At the r2SCAN level, Mn at the Σ13 (314̄0)[0001] STGB in hcp Ru (Ru substitutional site, 3.2 Å off the boundary plane, 1 solute/0.83 nm²) (remark: this method missed its lab check) shows a segregation energy ΔE_seg from a bulk Ru substitutional site (negative if bound) of -0.14 eV.